{"formula": "gas-phase abstraction Ti(CH3)2Cp2 + O → Ti(CH2)(CH3)Cp2 + OH", "xc": "ωB97M-V//ωB97X-D3(BJ)", "remark": "this method missed its lab check on transition metals' reaction enthalpies", "reaction enthalpy at 298 K [kJ/mol]": -25.1, "Gibbs energy of reaction at 100 °C and 1 bar [kJ/mol]": -36.6, "Gibbs energy of reaction at 200 °C and 1 bar [kJ/mol]": -39.9, "Gibbs energy of reaction at 300 °C and 1 bar [kJ/mol]": -43.3, "Gibbs energy of reaction at 400 °C and 1 bar [kJ/mol]": -46.8}
{"formula": "zinc-blende Si0.5Ge0.5", "sg": "#216", "case": "substitutional Co on the Si site (Co_Si), an ordered alloy, charge 0, spin 1/2, about C3v symmetry, nucleus: Co with 4 Ge at 2.35 to 2.40 Å, part of the defect and with the most spin", "xc": "PBEsol on HSE06 geometries", "remark": "transition-metal guests' couplings missed their lab check; another electronic state than HSE06's; may be spin-contaminated; the orbital term is left out, and may be large", "isotropic ⁵⁹Co hyperfine coupling a [MHz]": -38.8, "axial ⁵⁹Co hyperfine coupling b (A∥ = a + 2b) [MHz]": 78.1}
{"formula": "Ru(0001), with a quarter layer of O in hcp hollows (2×2)", "case": "surface O atom (bonded to 2 Ru, and to Si of the adsorbate; 0.5 Å above the adsorbate-free surface's top heavy atom) beside intact adsorbed SiF2, coverage 0.99 per nm²", "xc": "PBEsol ΔSCF on r2SCAN+rVV10 geometries", "remark": "its lab check passed, but had no case like this; a bond of the surface opens", "core-level O 1s binding energy (from the Fermi level, calibrated to one measured line) [eV]": 530.27}
{"formula": "W-doped MgZnO2 (Pmc2₁), 12.5% W_Zn, 2.6×10²¹ cm⁻³", "case": "ordered (non-random) alloy, ordered array of neutral dopants, undoped-host r2SCAN cell, site point group Cs, SOC off", "xc": "TASK on r2SCAN geometries", "remark": "not checked against measurements; the host is distorted throughout the cell; another form is close in energy, and other methods may prefer it; the valence band edge is ill-defined", "mean energy of the minority-spin W d level in the conduction band (above the valence band edge) [eV]": 5.71, "bottom of the minority-spin W d level in the conduction band (above the valence band edge) [eV]": 4.93, "top of the minority-spin W d level in the conduction band (above the valence band edge) [eV]": 6.22, "filling of the minority-spin W d level in the conduction band [%]": 0.0, "share on W of the minority-spin W d level in the conduction band [%]": 63}
{"formula": "In-Zn-O in the amorphous phase (In:Zn at. ratio 1:5)", "case": "Zn atom (bonded to 4 O; 2.92 Å from the defect) at an O vacancy (charge +2; the missing O was bonded to 2 In and 2 Zn; nearest metals Zn at 2.3 Å, Zn at 2.4 Å, In at 2.4 Å, In at 2.7 Å and Zn at 2.9 Å)", "xc": "r2SCAN meta-GGA", "remark": "such values missed their lab check; a learned potential made the glass", "quadrupole coupling C_Q of ⁶⁷Zn [MHz]": -15.3, "field-gradient asymmetry η": 0.60}
{"formula": "4H-SiC", "case": "antisite Si on the C sublattice next to substitutional Sc on the Si site (Si_C–Sc_Si), 4H polytype, charge 0, spin 1/2, on the quasi-cubic site of C and the quasi-cubic site of Si, about C3v symmetry, nucleus: Sc with 4 C at 2.07 to 2.28 Å and 4 Si at 2.53 to 2.63 Å, part of the defect, 2.53 Å from the atom with the most spin", "xc": "HSE06 hybrid DFT", "remark": "not checked against measurements", "quadrupole coupling eQVzz/h of ⁴⁵Sc [MHz]": -29.2, "field-gradient asymmetry η": 0.00}
{"formula": "zinc-blende GaP", "sg": "#216", "case": "substitutional Cl on the P site (Cl_P), spin magnetic moments of 1 and 0 μB in charge states +1 and 0, respectively", "xc": "HISS", "remark": "one charge is never the lowest (negative U); this method missed its lab check", "transition level above valence band (+1/0) [eV]": 1.78, "transition level below conduction band (+1/0) [eV]": 0.76}
{"formula": "amorphous 5:1:3 indium-gallium-zinc oxide", "case": "Zn atom (bonded to 4 O; 3.93 Å from the defect) at an O vacancy with one H 2.4 Å away (charge -1; as H on metal; the missing O was bonded to 2 In, 1 Ga and 1 Zn; the metals nearest to the vacant site are In at 1.5 Å, In at 1.8 Å, Zn at 2.6 Å, Ga at 2.9 Å and Zn at 3.7 Å)", "xc": "HSE06 on r2SCAN geometries", "remark": "such values missed their lab check; a learned potential made the glass; it may ionize in a larger cell; metals trap two of the electrons, and in HSE06 such forms are almost never as stable as charge +1", "quadrupole coupling C_Q of ⁶⁷Zn [MHz]": -19.0}
{"formula": "amorphous Al60Ti40", "case": "begun with parallel moments", "xc": "r2SCAN meta-GGA", "remark": "a learned potential made the glass", "net magnetic moment [μB/atom]": 0.05}
{"formula": "reaction Rh(EtCp)(chd)* → Rh(cyclo[C(CHCH3)CHCHCHCH])(chd)* + H* on Rh(111) precovered with 1.3 (EtCp) per nm²", "case": "1.57 nm² cell, chd: 1,3-cyclohexadiene", "xc": "harmonic transition-state theory on RPBE//rev-vdW-DF2", "remark": "may be too fast, as any rise to the separated fragments isn't counted; the reactant is unbound in this method, so this means little", "log10 of the forward rate constant in s⁻¹ (200 °C)": 6.7, "log10 of the forward rate constant in s⁻¹ (300 °C)": 7.8, "log10 of the forward rate constant in s⁻¹ (400 °C)": 8.5}
{"formula": "clean GaN (10-10) facet", "case": "reaction PH3(g) → PH2* + H* (dissociative adsorption; PH2 goes to the Ga atom and H to the N atom) at two top atoms that face each other across a trough (bare Ga and bare N), A = 1.32 nm² per surface cell", "xc": "transition-state theory on HSE06-D3(BJ)//r2SCAN+rVV10", "remark": "r2SCAN+rVV10 missed its lab check on barriers", "log10 of the rate constant of crossing the barrier in s⁻¹ (from the adsorbed state, 700 °C)": 12.0, "log10 of the rate constant of crossing the barrier in s⁻¹ (from the adsorbed state, 900 °C)": 12.2, "log10 of the rate constant of crossing the barrier in s⁻¹ (from the adsorbed state, 1100 °C)": 12.3}
{"formula": "gaseous SnMe3I", "case": "name: iodotrimethyltin", "xc": "binary-encounter-Bethe (BEB) theory on G0W0 levels//ωB97X-D3(BJ)", "remark": "not checked against measurements", "electron energy at the peak of the ionization cross section [eV]": 61}
{"formula": "amorphous In-Ga-Zn oxide (In:Ga:Zn = 2:1:2)", "case": "In atom (bonded to 5 O; 2.59 Å from the defect) at interstitial H (charge -1; as a hydroxyl; nearest metals In at 2.6 Å, In at 2.6 Å, Zn at 2.8 Å, In at 2.9 Å and Zn at 3.1 Å)", "xc": "r2SCAN meta-GGA", "remark": "not checked against measurements; a learned potential made the glass; it may ionize in a larger cell; metals trap two of the electrons, and in HSE06 such forms are almost never as stable as charge +1; without the cell's charged background, about 0.2 eV higher per unit of positive charge; with the core hole its sign may differ", "initial-state In 1s binding-energy shift (relative to its element's mean in the defect-free film) [eV]": -0.09, "initial-state In 1s binding-energy shift (relative to the same atom without the defect) [eV]": 0.12}
{"formula": "Ni(PF3)2 adspecies on the Al termination of NiAl(100)", "xc": "rev-vdW-DF2", "shortest bond from adsorbate Ni to surface Al [Å]": 2.47, "shortest bond from adsorbate Ni to surface Ni [Å]": 2.77, "Ni-P bond length within the adsorbate [Å]": 2.08, "longest F-P bond length within the adsorbate [Å]": 1.60}
{"formula": "SiH4 adsorbed on the Co/Si-terminated (100) surface of CoSi precovered with 3.2 Me-amd per nm²", "case": "1.56 nm² cell, Me-amd: N,N'-dimethylacetamidinate", "xc": "RPBE//rev-vdW-DF2", "remark": "the same calculation in rev-vdW-DF2 missed its lab check on clean surfaces; it may split as it lands; the layer has a lower arrangement that the search missed", "adsorption energy (negative if bound) [eV]": 0.25}
{"formula": "the reaction CH3OH* → CH2OH* + H* on Mo(110) precovered with 2.9 (CH3)3CN per nm²", "case": "1.75 nm² cell", "xc": "optB88-vdW//rev-vdW-DF2", "remark": "not checked against measurements", "reaction energy (each species adsorbed separately) [eV]": -0.59}
{"formula": "pristine Ir(111)", "case": "ordered monolayer of the phosphonic acid C11H23O3P (R-PO(OH)2 → RPO3H* + ½ H2, R = undec-10-enyl)", "xc": "rev-vdW-DF2", "remark": "this kind of calculation missed its lab check", "packing density with the lowest energy per molecule (out of 3.93, 4.49 and 5.24) [molecules/nm²]": 3.93}
{"formula": "amorphous 2:1:1 indium-gallium-zinc oxide", "case": "H atom (neighbours Zn at 1.68 Å (which has 3 O), Zn at 1.77 Å (3 O), In at 2.44 Å (4 O); nearest O at 2.59 and 2.69 Å) at an O vacancy with one H 2.0 Å away (charge 0; as H on metal; the missing O was bonded to 1 In, 1 Ga and 1 Zn; the metals nearest to the vacant site are Ga at 1.7 Å, In at 2.3 Å, Zn at 2.6 Å, Zn at 2.9 Å and Ga at 3.4 Å)", "xc": "r2SCAN meta-GGA", "remark": "a learned potential made the glass; this form is never the stable one in HSE06", "net s spin on the atom (in its PAW sphere) [electrons]": 0.023}
{"formula": "w-AlN", "case": "substitutional S on the N site next to substitutional Hf on the Al site (S_N–Hf_Al), charge 0, spin 1, about C3v symmetry, nucleus: Hf with 4 N at 2.10 to 2.45 Å and 1 S at 2.40 Å, part of the defect and with the most spin", "xc": "r2SCAN on HSE06 geometries", "net spin on the atom (in its Voronoi cell) [electrons]": 0.892}
{"formula": "gaseous Mn(C5H4tBu)2", "case": "from the crystal with space group P21/c, 2 formula units per primitive cell", "xc": "rev-vdW-DF2", "lowest harmonic wavenumber [cm-1]": 26}
{"formula": "fluorite CoSi2 Σ9 (221)[1-10] symmetric tilt grain boundary with P replacing Co", "case": "solute coverage 0.79 atoms/nm²", "xc": "r2SCAN meta-GGA", "remark": "the solute's site lies off the boundary plane", "shortest P-Si distance [Å]": 2.23, "shortest P-Co distance [Å]": 2.46, "Bader charge of the P solute [e]": -1.62, "expansion normal to the boundary, relative to the clean one [Å]": 0.02}
{"formula": "ZrN", "sg": "#225", "case": "interstitial Ir diffusion", "xc": "RPBE on r2SCAN geometries", "remark": "not checked against measurements", "migration barrier (in all three dimensions) [eV]": 1.06, "solution energy at the highest saddle (against bulk Ir) [eV]": 9.23, "energy of the true interstitial above the lowest form, where it takes a host atom's site [eV]": 0.75, "migration barrier as a true interstitial, never resting on a host atom's site [eV]": 0.31}
{"formula": "diamond cubic Si", "sg": "Fd-3m", "case": "Se on Si's site next to Te on Si's site, charge +1, spin 1/2, about C3v symmetry, nucleus: Te with 3 Si at 2.57 Å, part of the defect, 4.08 Å from the atom with the most spin", "xc": "PBEsol on HSE06 geometries", "remark": "probably depends on the cell's size; sensitive to the k-mesh; the isotropic part lacks core polarization; in a test radical the isotropic part was over 25% off the all-electron value", "isotropic ¹²⁵Te hyperfine coupling a [MHz]": -449, "axial ¹²⁵Te hyperfine coupling b (A∥ = a + 2b) [MHz]": -2.99}
{"formula": "isolated Ga atom dissolved interstitially in an amorphous Si-rich SiN:H dielectric (H atomic fraction 13%)", "case": "charge state +3, ground-state site in each structural model, averaged over models", "xc": "r2SCAN meta-GGA", "remark": "the glass is a bond-switching model; charge or spin leaves the guest in some cells", "net spin moment [μB]": 0.0}